Computed values

Task: estimate the DFT (r2SCAN) result for P migration by the interstitial mechanism in rhombohedral LaAlO3 [R-3c] (path: the lowest for long-range travel, charge -1) (remark: rough, as the host's stress is far from linear; depends on the cell's size; a rival form or path lies close; it may have changed its form; not checked against measurements).
Answer: migration barrier at +2% biaxial strain in the (001) plane 0.852 eV and migration barrier at +1% strain under uniaxial stress along [100] in the most favourable orientation 1.304 eV